## step from cyclo[CCH2CH2CHCCHCH2CH]* and O* (initial state) to cyclo[CCCH2CH2CCHCH2CH]* and OH* (final state) on the Ir(111) facet
r²SCAN+rVV10//rev-vdW-DF2 results
remark: the same calculation in rev-vdW-DF2 missed its lab check
energy barrier measured from the isolated adsorbed reactants: 1.33 eV